Simulation summary

1. underdense amorphous InGaZnO4 of density 4.75 g/cm³, H atom (of a hydroxyl; nearest O at 0.963 and 2.87 Å; its O has Zn at 1.96 Å (which has 4 O), In at 2.22 Å (5 O)) at interstitial H (charge -1; as a hydroxyl; nearest metals Zn at 2.4 Å, In at 2.7 Å, Ga at 3.0 Å, Zn at 3.4 Å and Zn at 4.0 Å): HSE06 on r2SCAN geometries (remark: such values missed their lab check, which had only other elements; a learned potential made the glass; metals trap two of the electrons, and in HSE06 such forms are almost never as stable as charge +1; includes a lasting rearrangement of the glass) ²H quadrupole coupling constant C_Q 0.319 MHz, quadrupole asymmetry parameter η 0.02
2. α-cristobalite SiO2(101) with 4.9 single silanols per nm², etch step (*NH)2(*O)SiF + HF(g) → (*NH)(*O)SiF2···*NH2 (HF adding across the Si-N back bond; NH in place of two of the site's O neighbours), 1.63 nm² cell: transition-state theory on rev-vdW-DF2//r2SCAN+rVV10 (remark: r2SCAN+rVV10 missed its lab check on barriers; a lower path may exist) log10 of the rate of passing over the activation barrier in s⁻¹ per available site, gas reactant at 1 Torr, 25 °C -3.0, log10 of the rate of passing over the activation barrier in s⁻¹ per available site, gas reactant at 1 Torr, 250 °C -0.8, log10 of the rate of passing over the activation barrier in s⁻¹ per available site, gas reactant at 1 Torr, 600 °C 0.4, log10 k_ads→TS (s⁻¹) at 25 °C, adsorbed state as reactant -1.2, log10 k_ads→TS (s⁻¹) at 250 °C, adsorbed state as reactant 4.8, log10 k_ads→TS (s⁻¹) at 600 °C, adsorbed state as reactant 8.0